Calculated properties

2H-MoTe2 (space group P63/mmc), +1.5% uniaxial strain along [11-20], other dimensions held by LDA → strain-induced change in total energy 2.267 meV atom⁻¹, longitudinal stress in uniaxial tension (+) or compression (−) 1.957 GPa
wurtzite ZnSe, +2% biaxial strain in the (0001) plane, other dimensions held by r2SCAN (remark: doubtful: it includes the strain energy of another functional's geometry) → strain-induced change in total energy 1.294 meV atom⁻¹
Au6Cs4S5 (space group P31m), -1% uniaxial strain along [11-20] by PET-OMat-S+D3(BJ) (machine-learned potential) → strain-induced change in total energy 0.086 meV atom⁻¹, longitudinal stress in uniaxial tension (+) or compression (−) -0.113 GPa
TaSiC2 (space group P3m1), -0.5% biaxial strain in the (0001) plane by PET-OMat-S (machine-learned potential) → strain-induced change in total energy 0.686 meV atom⁻¹, average in-plane normal stress (+ tensile, − compressive) -1.820 GPa
Ga3InSc2N6 (space group Pm), +1.5% biaxial strain in the (010) plane by PBEsol → strain-induced change in total energy 6.243 meV atom⁻¹, average in-plane normal stress (+ tensile, − compressive) 6.311 GPa
HgMgSe2 (space group Pm), +0.5% biaxial strain in the (001) plane by PET-OMat-S+D3(BJ) (machine-learned potential) → strain-induced change in total energy 0.320 meV atom⁻¹, average in-plane normal stress (+ tensile, − compressive) 0.368 GPa
WMo3S8 (space group Imm2), -0.5% biaxial strain in the (010) plane by PET-OMat-S+D3(BJ) (machine-learned potential) → strain-induced change in total energy 0.691 meV atom⁻¹, average in-plane normal stress (+ tensile, − compressive) -1.316 GPa
GaInSc2O6 (space group R3), -3.6% biaxial strain in the (0001) plane, other dimensions held by PBEsol (remark: doubtful) → strain-induced change in total energy 48.72 meV atom⁻¹
Hf3TiS8, sheet, -2% biaxial strain in its plane by MACE-MPA-0+D3(BJ) (machine-learned potential) → strain-induced change in total energy 10.48 meV atom⁻¹, average in-plane stress (tensile positive) -2.403 N/m
NbTaP2 (space group Imm2), +1.5% uniaxial strain along [010] by r2SCAN → strain-induced change in total energy 3.046 meV atom⁻¹, longitudinal stress in uniaxial tension (+) or compression (−) 3.893 GPa
CsCl-type CsAu (space group Pm-3m), -2% uniaxial strain along [110] by PBE → strain-induced change in total energy 0.831 meV atom⁻¹, longitudinal stress in uniaxial tension (+) or compression (−) -0.321 GPa
ZnBeO2 (space group P3m1), -1.5% uniaxial strain along [1-100], other dimensions held by PBE → strain-induced change in total energy 1.479 meV atom⁻¹, longitudinal stress in uniaxial tension (+) or compression (−) -3.328 GPa
MnFe2Pt3Ni6 (space group Pmm2), +1.5% shear strain between [001] and [100] by SevenNet-l3i5 (machine-learned potential) → strain-induced change in total energy 0.737 meV atom⁻¹, shearing stress 1.276 GPa
AlGa3P3As (space group Cm), +0.8% biaxial strain in the (001) plane by PBE → strain-induced change in total energy 0.973 meV atom⁻¹, average in-plane normal stress (+ tensile, − compressive) 0.976 GPa
rock salt TiC, +1.5% biaxial strain in the (001) plane, other dimensions held by MEAM (force field) → strain-induced change in total energy 9.012 meV atom⁻¹, average in-plane normal stress (+ tensile, − compressive) 8.607 GPa
Ge3Si3N8 (space group P-6), +1.5% biaxial strain in the (0001) plane by PET-OMAD-S (machine-learned potential) → strain-induced change in total energy 7.020 meV atom⁻¹, average in-plane normal stress (+ tensile, − compressive) 6.538 GPa
Nb3WSe7Te (space group P3m1), -0.75% biaxial strain in the (0001) plane by PBE+D3(BJ) → strain-induced change in total energy 1.574 meV atom⁻¹, average in-plane normal stress (+ tensile, − compressive) -1.363 GPa
SnGe3SSe3 (space group Pm), +2.4% uniaxial strain along [010] by rev-vdW-DF2 → strain-induced change in total energy 2.138 meV atom⁻¹, longitudinal stress in uniaxial tension (+) or compression (−) 1.177 GPa
Ni2PtCoSi4 (space group Pm), -1% uniaxial strain along [001] by SevenNet-l3i5 (machine-learned potential) → strain-induced change in total energy 0.309 meV atom⁻¹, longitudinal stress in uniaxial tension (+) or compression (−) -0.787 GPa
Ni2Na2CS (space group P4mm), +1% biaxial strain in the (001) plane by PET-MAD-S 1.6 (machine-learned potential) (remark: doubtful: it relaxed to a cell whose proportions differ from the given one's by over 8%) → strain-induced change in total energy 1.917 meV atom⁻¹, average in-plane normal stress (+ tensile, − compressive) 1.389 GPa
BaPbSn2O6 (space group Amm2), +0.8% biaxial strain in the (001) plane by PET-OMat-S (machine-learned potential) → strain-induced change in total energy 1.515 meV atom⁻¹, average in-plane normal stress (+ tensile, − compressive) 2.056 GPa
VSe2, 2D slab, -3% uniaxial strain along a shortest lattice vector by MACE-MPA-0 (machine-learned potential) → strain-induced change in total energy 5.466 meV atom⁻¹, in-plane uniaxial stress (+ tensile, − compressive) -1.821 N/m
Ru4Nb3Ti (space group P4/mmm), -2.4% biaxial strain in the (001) plane by SevenNet-0 (machine-learned potential) → strain-induced change in total energy 4.675 meV atom⁻¹, average in-plane normal stress (+ tensile, − compressive) -1.735 GPa
Ge9C (space group Cm), +3% biaxial strain in the (010) plane, other dimensions held by PBEsol (remark: doubtful) → strain-induced change in total energy 20.84 meV atom⁻¹